When the S-vacancy pair (S$_{O}$–V$_{O}$) in α-quartz silicon dioxide (charge state -1, total spin 1/2, approximate point group C1) is calculated with PBEsol on HSE06 geometries (remark: a lower, rearranged state exists), the total spin population on the O atoms is 0.32 electrons, the total spin population on the S atoms is 0.04 electrons and the total spin population on the Si atoms is 0.65 electrons.
When Pd substituting for Ti (Pd$_{Ti}$) in rutile (titania) (charge -1, spin 1/2, about D2h symmetry) is calculated with hybrid DFT (HSE06), the total spin population on the O atoms is 0.20 electrons, the total spin population on the Pd atoms is 0.64 electrons and the total spin population on the Ti atoms is 0.17 electrons.